Calculated properties

- Ba3Be2O8Sr3 (R32, No. 155): r2SCAN meta-GGA magnetic moment 0.00 Bohr magnetons per atom
- Ca4O19Ta6 (I23, No. 197): r2SCAN meta-GGA magnetic moment 0.00 Bohr magnetons per atom
- RuBe3 (P63/mmc): r2SCAN meta-GGA magnetic moment 0.00 Bohr magnetons per atom
- BaGe (barium monogermanide) (Cmcm, No. 63): r2SCAN meta-GGA magnetic moment 0.00 Bohr magnetons per atom
- Mn4VN5 (P63/mmc): r2SCAN meta-GGA magnetic moment 0.00 Bohr magnetons per atom
- Hf2N4ScSr (R-3m, No. 166): r2SCAN meta-GGA magnetic moment 0.00 Bohr magnetons per atom
- NaBC6 (P-6): r2SCAN meta-GGA magnetic moment 0.00 Bohr magnetons per atom
- As8CuNi3O16 (C222, No. 21): r2SCAN meta-GGA magnetic moment 0.04 Bohr magnetons per atom